{"compound": "Hf2Te6Ti", "space_group": "P-3m1", "method": "rev-vdW-DF2", "heat of formation [eV per atom]": -0.82}